With DFT-r2SCAN, we obtain for Sr4InO5 [I4] a mass density of 5.39 g/cm^3, an energy relative to competing phases of 125 meV/atom, an E_coh per atom of 4.96 eV/atom and a DOS at the Fermi level of 0.14 per eV per atom.
With DFT-PBEsol, we obtain for SiVZr [#129] a mass density of 5.92 g/cm^3, an energy relative to competing phases of -46 meV/atom and a DOS at the Fermi level of 0.49 per eV per atom.
Calculations on Ba2IrO5 [Pnma] with DFT-r2SCAN yield a mass density of 7.53 g/cm^3, an energy relative to competing phases of -19 meV/atom and an E_coh per atom of 5.24 eV/atom.
With DFT-r2SCAN, we obtain for AgF3Mg [#62] a mass density of 5.28 g/cm^3, an energy relative to competing phases of -11 meV/atom and an E_coh per atom of 4.22 eV/atom.
With DFT-r2SCAN, we obtain for BeCaGd2O5 [#33] a mass density of 7.10 g/cm^3, an energy relative to competing phases of 8 meV/atom and an E_coh per atom of 6.56 eV/atom.
With DFT-r2SCAN, we obtain for CoO5RuSr [#14] a mass density of 5.58 g/cm^3, an energy relative to competing phases of 60 meV/atom and an E_coh per atom of 5.10 eV/atom.
With DFT-r2SCAN, we obtain for BaGaBi2 [Cmcm] a mass density of 7.43 g/cm^3, an energy relative to competing phases of 115 meV/atom, an E_coh per atom of 2.88 eV/atom and a DOS at the Fermi level of 0.59 per eV per atom.
With DFT-r2SCAN, we obtain for Ba8Pt5 [#38] a mass density of 7.56 g/cm^3, an energy relative to competing phases of 47 meV/atom, an E_coh per atom of 4.17 eV/atom and a DOS at the Fermi level of 0.45 per eV per atom.